Computed values

According to RPBE, NaLiTaNbO₆ [No. 146] (+1% strain applied along the [11̄00] axis) has an electron effective mass of 1.07 electron masses.
According to r²SCAN, ScTaO₄ [No. 30] has an electron effective mass of 1.52 electron masses.
At the GGA-PBEsol level, orthorhombic tridymite (SiO₂) [No. 20] (+3% strain applied along the [010] axis) shows an electron effective mass of 0.56 electron masses. When SiO2 (amorphous) is measured, the electron mass is 0.5 m_e (film, tunnelling effective mass, thermally grown thin oxide, Fowler-Nordheim tunnelling).
According to RPBE, BaSnHfTiO₆ [No. 216] has an electron effective mass of 0.78 electron masses.
According to GGA-PBEsol, Na₅YSe₂S₂ [No. 4] has an electron effective mass of 0.32 electron masses.
At the PBEsol+U level, Pb₂HfTiO₆ [No. 99] shows an electron effective mass of 0.31 electron masses.
According to AM05, Zn₃STe₂ [No. 21] has an electron effective mass of 0.11 electron masses.
At the RPBE+D3 level, SnSiC₂ [No. 156] shows an electron effective mass of 0.45 electron masses.
At the GGA-PBE level, Pb₂SnTiO₆ [No. 225] (biaxially strained by -1.5% in the (001) plane) shows an electron effective mass of 0.27 electron masses.
At the WC level, ilmenite-type ZnTiO₃ (remark: doubtful) shows an electron effective mass of 3.16 electron masses.
According to LDA, ScSbSe₂Te [No. 160] (+2.25% strain applied along the [11̄00] axis) (remark: doubtful) has an electron effective mass of 0.51 electron masses.
At the WC level, Li₂RhGaO₄ [No. 164] shows an electron effective mass of 0.40 electron masses.